First-principles data

Formula & Symmetry & Case & Theory & Work function [eV] \\
\hline
hexagonal Zr$_9$N$_{10}$ & P6$_3$/mmc & (0001)-oriented surface & r2SCAN & 5.7 \\
orthorhombic ordered Ta$_{0.5}$Nb$_{0.5}$ & Cmmm & (111)-oriented surface & r2SCAN & 4.7 \\